First-principles data

Cu1 La3 (space group No. 44) was studied in TM, where its electronic density of states near the Fermi level (within about 0.2 eV) equals 1.157 states/eV per atom and its Fermi-surface average of v<sub>F</sub> equals 2.572 10⁵ m/s.